Ti3TaC (space group C2/m) / DFT-r2SCAN / absorption cross section per particle volume (C_abs/V) for a small sphere immersed in water, 400 to 700 nm: 14 μm²/μm³ / absorption cross section per particle volume (C_abs/V) for a small sphere immersed in water, 700 to 1350 nm: 5.2 μm²/μm³
BaCaPd2 (space group R-3m) / DFT-r2SCAN / absorption cross section per particle volume (C_abs/V) for a small sphere immersed in water, 400 to 700 nm: 26 μm²/μm³ / absorption cross section per particle volume (C_abs/V) for a small sphere immersed in water, 700 to 1350 nm: 6.4 μm²/μm³
NbRhIn (space group P6_3/mmc) / DFT-r2SCAN / absorption cross section per particle volume (C_abs/V) for a small sphere immersed in water, 400 to 700 nm: 11 μm²/μm³ / absorption cross section per particle volume (C_abs/V) for a small sphere immersed in water, 700 to 1350 nm: 3.5 μm²/μm³
Mg6Cu16Si7 (space group Fm-3m) / DFT-r2SCAN / absorption cross section per particle volume (C_abs/V) for a small sphere immersed in water, 400 to 700 nm: 13 μm²/μm³ / absorption cross section per particle volume (C_abs/V) for a small sphere immersed in water, 700 to 1350 nm: 5.6 μm²/μm³
Pt8Cu2Sn (space group C2/m) / DFT-r2SCAN / absorption cross section per particle volume (C_abs/V) for a small sphere immersed in water, 400 to 700 nm: 15 μm²/μm³ / absorption cross section per particle volume (C_abs/V) for a small sphere immersed in water, 700 to 1350 nm: 3.0 μm²/μm³
La2Pt4In3Ge (space group P-4m2) / DFT-r2SCAN / absorption cross section per particle volume (C_abs/V) for a small sphere immersed in water, 400 to 700 nm: 24 μm²/μm³ / absorption cross section per particle volume (C_abs/V) for a small sphere immersed in water, 700 to 1350 nm: 5.8 μm²/μm³
ScPd2Cu (space group P4/mmm) / DFT-r2SCAN / absorption cross section per particle volume (C_abs/V) for a small sphere immersed in water, 400 to 700 nm: 9.9 μm²/μm³ / absorption cross section per particle volume (C_abs/V) for a small sphere immersed in water, 700 to 1350 nm: 2.7 μm²/μm³
Ni5GaS (space group P4/mmm) / DFT-r2SCAN / absorption cross section per particle volume (C_abs/V) for a small sphere immersed in water, 400 to 700 nm: 21 μm²/μm³ / absorption cross section per particle volume (C_abs/V) for a small sphere immersed in water, 700 to 1350 nm: 3.6 μm²/μm³